Calculated properties

Within HSE06, a substitutional Cd atom (CdSi) in Si is found to have a distance from the Cd atom to its nearest neighbour, Si (charge -2) of 2.45 Å and a displacement of the Cd atom from the lattice site (charge -2) of 0.00 Å.